SevenNet-0 (machine-learned potential) run on In2ScAlN4 (space group R3m), -0.5% biaxial strain in the (0001) plane finished: energy relative to the unstrained structure = 0.678 meV atom⁻¹, mean in-plane stress (negative in compression) = -1.870 GPa
GFN1-xTB (tight binding) run on AlGaInP3 (space group Cm), -4.5% uniaxial strain along [010] finished: energy relative to the unstrained structure = 14.69 meV atom⁻¹, uniaxial stress σ (positive in tension) = -4.644 GPa